Computed values

| Crystal | Symmetry | Case | Theory | Remark | Result | experimental value |
|---|---|---|---|---|---|---|
| iron | I4/mmm | - | WC | - | density of electronic states g(E) within roughly 0.4 eV on either side of the Fermi level 1.276 states/eV per atom; largest local magnetic moment (spin contribution) 1.504 Bohr magnetons | Fe (γ (fcc)): ordered moment 0.7 μB (for Fe, precipitates in fcc copper, 1.5-4.6 K, neutron diffraction) |
| Zn$_{3}$Ge$_{3}$Sb$_{4}$F$_{4}$ | Imm2 | - | PBE | - | density of electronic states g(E) within roughly 0.4 eV on either side of the Fermi level 0.348 states/eV per atom | - |
| NbIr$_{2}$RuO$_{8}$ | Cmm2 | ε_[001] = -0.8%, uniaxial | PBE | - | density of electronic states g(E) within roughly 0.4 eV on either side of the Fermi level 0.442 states/eV per atom; degree of spin polarisation around E$_{F}$ -2.87 %; largest local magnetic moment (spin contribution) 0.268 Bohr magnetons; energy difference ΔE with respect to the unstrained lattice 0.605 meV atom⁻¹; applied uniaxial stress (σ > 0 for tension) -2.026 GPa | - |
| ordered CoNiSi$_{3.5}$Ge$_{0.5}$ | Fmm2 | - | LDA | - | density of electronic states g(E) within roughly 0.4 eV on either side of the Fermi level 0.219 states/eV per atom | - |
| Ni$_{2}$FeO$_{4}$ | Fd$\bar{3}$m | - | PBE | doubtful | density of electronic states g(E) within roughly 0.4 eV on either side of the Fermi level 0.819 states/eV per atom | - |
| ordered Hf$_{0.2}$Zr$_{0.8}$Se$_{2}$ | R$\bar{3}$m | - | PBEsol | doubtful | density of electronic states g(E) within roughly 0.4 eV on either side of the Fermi level 0.363 states/eV per atom | - |
| CoCuZn4Hg4 | Cmm2 | -3.6% uniaxial strain along [100] | PBE | - | density of electronic states g(E) within roughly 0.4 eV on either side of the Fermi level 0.296 states/eV per atom; energy difference ΔE with respect to the unstrained lattice 5.826 meV atom⁻¹; applied uniaxial stress (σ > 0 for tension) -2.646 GPa | - |
| ZrNb$_{2}$N$_{3}$ | P2/m | lattice parameters set to Hf$_{2}$ZrN$_{3}$ values | r2SCAN | - | density of electronic states g(E) within roughly 0.4 eV on either side of the Fermi level 0.437 states/eV per atom | - |
| alpha-pentatantalum trisilicide | - | under biaxial strain of +1% in the (110) plane, other dimensions fixed | PBEsol | - | density of electronic states g(E) within roughly 0.4 eV on either side of the Fermi level 0.373 states/eV per atom; energy difference ΔE with respect to the unstrained lattice 4.874 meV atom⁻¹; mean biaxial stress (tension positive) 5.110 GPa | - |
| Al$_{7}$Rh$_{3}$TaW | P312 | - | r2SCAN | doubtful | density of electronic states g(E) within roughly 0.4 eV on either side of the Fermi level 0.611 states/eV per atom | - |
| Sn$_{3}$HfS$_{4}$O$_{4}$ | Cmmm | - | PBE | - | density of electronic states g(E) within roughly 0.4 eV on either side of the Fermi level 0.128 states/eV per atom | - |
| Mo$_{3}$Si$_{5}$C$_{8}$ | P3m1 | under biaxial strain of +1.5% in the (0001) plane | r2SCAN | - | density of electronic states g(E) within roughly 0.4 eV on either side of the Fermi level 0.390 states/eV per atom; energy difference ΔE with respect to the unstrained lattice 7.152 meV atom⁻¹; mean biaxial stress (tension positive) 6.864 GPa | - |
| CoNiRu | P3m1 | - | PBEsol | doubtful | density of electronic states g(E) within roughly 0.4 eV on either side of the Fermi level 1.321 states/eV per atom; largest local magnetic moment (spin contribution) 1.630 Bohr magnetons | - |
| TiWCN | P3 | at 2.5 GPa | WC | - | density of electronic states g(E) within roughly 0.4 eV on either side of the Fermi level 0.352 states/eV per atom | - |
| Sn$_{4}$Si$_{4}$C$_{5}$Ge$_{3}$ | P3m1 | under biaxial strain of +2.25% in the (10$\bar{1}$0) plane | vdW-DF-cx | - | density of electronic states g(E) within roughly 0.4 eV on either side of the Fermi level 0.146 states/eV per atom | - |
| Cr$_{2}$CN | R$\bar{3}$m | (11$\bar{2}$0)-layered antiferromagnetic order | LDA | - | density of electronic states g(E) within roughly 0.4 eV on either side of the Fermi level 0.897 states/eV per atom; largest local magnetic moment (spin contribution) 1.370 Bohr magnetons; ΔE vs. ferromagnetic start 30.46 meV per Cr atom | - |
| Fe$_{8}$TaW$_{3}$ | P3m1 | - | r2SCAN | - | density of electronic states g(E) within roughly 0.4 eV on either side of the Fermi level 0.816 states/eV per atom; degree of spin polarisation around E$_{F}$ 3.82 %; largest local magnetic moment (spin contribution) 2.560 Bohr magnetons | - |
| MnFeLiO$_{4}$ | Imma | - | WC | - | density of electronic states g(E) within roughly 0.4 eV on either side of the Fermi level 0.545 states/eV per atom; degree of spin polarisation around E$_{F}$ -43.13 %; largest local magnetic moment (spin contribution) 2.624 Bohr magnetons | - |
| Pd8GeSi7 | Pm | on the lattice of Ni8GeSi7 | PBEsol | - | density of electronic states g(E) within roughly 0.4 eV on either side of the Fermi level 0.207 states/eV per atom | - |
| Sn$_{3}$NbSe$_{8}$ | P$\bar{6}$m2 | - | r2SCAN+D3(BJ) | - | density of electronic states g(E) within roughly 0.4 eV on either side of the Fermi level 0.447 states/eV per atom | - |
| VTi$_{2}$HfO$_{8}$ | Cmmm | under biaxial strain of -0.8% in the (010) plane | PBE | doubtful: the average over energy may be far from the value at the Fermi level itself, and can even change the other way | density of electronic states g(E) within roughly 0.4 eV on either side of the Fermi level 0.262 states/eV per atom; degree of spin polarisation around E$_{F}$ 93.97 % | - |
| TiMo2ReS8 | P3m1, trigonal | on the lattice of ZrMo2ReS8 | PBE+D3(BJ) | doubtful | density of electronic states g(E) within roughly 0.4 eV on either side of the Fermi level 0.291 states/eV per atom; degree of spin polarisation around E$_{F}$ 11.81 % | - |
| Sn$_{4}$Ni$_{3}$Co$_{3}$TeS$_{3}$ | Cm | ε_[010] = -1.6%, uniaxial | r2SCAN | - | density of electronic states g(E) within roughly 0.4 eV on either side of the Fermi level 0.595 states/eV per atom | - |
| silicon | R$\bar{3}$m | under 10 GPa pressure | LDA | - | density of electronic states g(E) within roughly 0.4 eV on either side of the Fermi level 0.417 states/eV per atom | - |
| HfTi3Se8 | Cmmm | on the lattice of HfZr3Se8 | PBEsol | doubtful | density of electronic states g(E) within roughly 0.4 eV on either side of the Fermi level 0.697 states/eV per atom; degree of spin polarisation around E$_{F}$ 46.95 % | - |
| molybdenum monocarbide | P6$_{3}$/mmc | - | SCAN | - | density of electronic states g(E) within roughly 0.4 eV on either side of the Fermi level 0.351 states/eV per atom | - |
| Al$_{2}$TiLa$_{3}$O$_{9}$ | Cmmm | under biaxial strain of +1.6% in the (001) plane, other dimensions fixed | PBEsol | - | density of electronic states g(E) within roughly 0.4 eV on either side of the Fermi level 0.266 states/eV per atom; degree of spin polarisation around E$_{F}$ 35.31 %; largest local magnetic moment (spin contribution) 0.634 Bohr magnetons; energy difference ΔE with respect to the unstrained lattice 7.529 meV atom⁻¹; mean biaxial stress (tension positive) 6.896 GPa | - |
| TaSi5C6 | P3m1 | - | rev-vdW-DF2 | - | density of electronic states g(E) within roughly 0.4 eV on either side of the Fermi level 0.152 states/eV per atom | - |
| NbTa$_{2}$VO$_{8}$ | Cmmm | under biaxial strain of -2% in the (010) plane | rSCAN | - | density of electronic states g(E) within roughly 0.4 eV on either side of the Fermi level 0.345 states/eV per atom; degree of spin polarisation around E$_{F}$ 39.83 %; largest local magnetic moment (spin contribution) 2.131 Bohr magnetons | - |
| molybdenum ditelluride | P2$_{1}$/m | - | r2SCAN | - | density of electronic states g(E) within roughly 0.4 eV on either side of the Fermi level 0.302 states/eV per atom | - |
| La4Sb3 | I-43d | -2.4% uniaxial strain along [111] | PBE | - | density of electronic states g(E) within roughly 0.4 eV on either side of the Fermi level 0.947 states/eV per atom; energy difference ΔE with respect to the unstrained lattice 3.578 meV atom⁻¹; applied uniaxial stress (σ > 0 for tension) -1.467 GPa | - |
| ordered W$_{0.125}$Mo$_{0.875}$N | Cm | under 3 GPa pressure | PBE | - | density of electronic states g(E) within roughly 0.4 eV on either side of the Fermi level 0.401 states/eV per atom | - |